DFT results

We ran DFT (r2SCAN) on Ta2TiGa2Sr2O10 (Imm2, no. 44) and found that its volume is 15 Å³/atom.
When Fe2Na2F7 (Imma, no. 74) is calculated with r²SCAN+U, the density is 3.38 g/cm³ and the energy above competing phases is 16 meV/atom.
We ran DFT (r2SCAN) on TiGe3N5 (P21/m, no. 11) and found that its formation energy is -0.5 eV/atom.
We ran r²SCAN+U on Mo2MgO4 (P2/m, no. 10) and found that its largest atomic moment is 1.71 μB and its magnetisation is 0.00 T.
When BeYbCl4 (Pnna, no. 52) is calculated with hybrid DFT (HSE06), the computed least direct gap is 4.20 eV, the density is 3.98 g/cm³ and the energy above competing phases is 22 meV/atom.
We ran r²SCAN+rVV10 on Fe2SiO3Se (Ima2, no. 46) and found that its net magnetic moment is 0.0 μB/atom.
We ran r²SCAN+rVV10 on SnIr2O7 (C2/c) and found that its density is 9.30 g/cm³, its energy above competing phases is 68 meV/atom, its cohesive energy is 4.98 eV/atom and its states at Fermi level is 0.20 per eV per atom.
When VMg5O6 (R-3m, no. 166) is calculated with hybrid DFT (HSE06), the computed least direct gap is 3.50 eV.
We ran DFT (r2SCAN) on a (0001)-oriented surface of Mo3VLi2N6 (P6322, no. 182) and found that its work function is 2.7 eV.
We ran r²SCAN+rVV10 on Mg3P2 (P42/nmc, no. 137) and found that its density is 2.07 g/cm³ and its cohesive energy is 3.29 eV/atom. As measured, Mg3P2 (anti-Mn2O3 type, Ia-3) has a density of 2.06 g/cm³ (298 K).
We ran DFT (r2SCAN) on PdFeBaAs2 (P3m1, no. 156) and found that its net magnetic moment is 0.0 μB/atom.
When IrNiMoSi2 (P21/m, no. 11) is calculated with DFT (r2SCAN), the volume is 13 Å³/atom.
We ran hybrid DFT (HSE06) on W4ON5 (Cm, no. 8) and found that its volume is 11 Å³/atom.
We ran DFT (r2SCAN) on GaLa2P (Cmcm, no. 63) and found that its formation energy is -1.2 eV/atom.
We ran DFT (r2SCAN) on Zn2Fe5V3 (P4/mmm, no. 123) and found that its density is 7.31 g/cm³, its energy above competing phases is 39 meV/atom, its cohesive energy is 4.11 eV/atom and its states at Fermi level is 0.42 per eV per atom.
When τ-Ni23B6 is calculated with DFT (PBEsol), the shear modulus is 97 GPa and the Young's modulus is 258 GPa.